DFT (r2SCAN) run on orthorhombic VYB4 (#55), (211) facet finished: surface energy = 2.46 J m-2
DFT (r2SCAN) run on orthorhombic Ga2Ag3Ca (#65), (131) facet finished: surface energy = 0.89 J m-2
r²SCAN+rVV10 run on monoclinic SrP2 (#14), (010) facet finished: surface energy = 0.72 J m-2
DFT (r2SCAN) run on Cu2Ga2Te3Se (C2), (110) surface finished: surface energy = 0.41 J m-2
DFT (r2SCAN) run on Ag2HgSnTe4 (I-42m), (101) surface finished: surface energy = 0.24 J m-2
r²SCAN+rVV10 run on ThHg2 (P63/mmc), (0001) surface finished: surface energy = 1.48 J m-2
r²SCAN+rVV10 run on alpha-germanium(II) selenide, (201) facet finished: surface energy = 0.34 J m-2
r²SCAN+rVV10 run on NaCd3 (Fm-3m), (301) surface finished: surface energy = 0.63 J m-2
DFT (r2SCAN) run on orthorhombic InHf3N (#63), (130) facet finished: surface energy = 1.75 J m-2
r²SCAN+rVV10 run on corundum-type diindium trioxide, (11-20) facet finished: surface energy = 1.74 J m-2
r²SCAN+rVV10 run on rhombohedral In4Hg3S (#166), (01-15) facet finished: surface energy = 0.54 J m-2
r²SCAN+rVV10 run on rhombohedral BeCsCl3 (#160), (11-20) facet finished: surface energy = 0.20 J m-2
DFT (r2SCAN) run on BaRh6B4 (P6/mmm), (10-10) surface finished: surface energy = 1.48 J m-2
DFT (r2SCAN) run on tetragonal GaFeTa4 (#124), (310) facet finished: surface energy = 2.80 J m-2
DFT (r2SCAN) run on TiRhAs (Pnma), (101) surface finished: surface energy = 1.77 J m-2
DFT (r2SCAN) run on trigonal InCd3Au2 (#156), (01-13) facet finished: surface energy = 0.50 J m-2
DFT (r2SCAN) run on Ca2Pd6As3 (P-62m), (31-40) surface finished: surface energy = 1.02 J m-2
DFT (r2SCAN) run on YCu4Zn2 (I4/mmm), (321) surface finished: surface energy = 1.47 J m-2
DFT (r2SCAN) run on orthorhombic Zn5Cr (#65), (010) facet finished: surface energy = 1.16 J m-2
DFT (r2SCAN) run on PtSnO4 (Cmmm), (130) surface (remark: may be polar) finished: surface energy = 1.53 J m-2
r²SCAN+rVV10 run on α-cobaltous iodide (#164), (0001) facet finished: surface energy = 0.12 J m-2
r²SCAN+rVV10 run on AgCu2AsTe4 (I-4), (211) surface finished: surface energy = 0.41 J m-2
DFT (r2SCAN) run on cubic InCdAg4 (#216), (331) facet (remark: perhaps lowered by a distortion) finished: surface energy = 0.68 J m-2
r²SCAN+rVV10 run on tetragonal Cd5Tl2Se8 (#119), (101) facet (remark: may be polar) finished: surface energy = 0.56 J m-2
r²SCAN+rVV10 run on SbAsSe3 (Pnma), (102) surface finished: surface energy = 0.25 J m-2
DFT (r2SCAN) run on perovskite IrSrO3 (#62), (120) facet finished: surface energy = 1.26 J m-2
r²SCAN+rVV10 run on monoclinic CuY4Te8 (#7), (010) facet finished: surface energy = 0.62 J m-2
DFT (r2SCAN) run on tetragonal Ga2Ir2Y (#129), (112) facet finished: surface energy = 1.52 J m-2
DFT (PBEsol) run on hexagonal InHgLu (#186), (10-13) facet finished: surface energy = 1.13 J m-2
r²SCAN+rVV10 run on monoclinic GaBiSe3 (#11), (101) facet finished: surface energy = 0.17 J m-2
DFT (r2SCAN) run on tetragonal Y4Ge2N (#139), (101) facet finished: surface energy = 1.03 J m-2
r²SCAN+rVV10 run on triclinic HgAg2GeTeS3 (#1), (01-1) facet finished: surface energy = 0.42 J m-2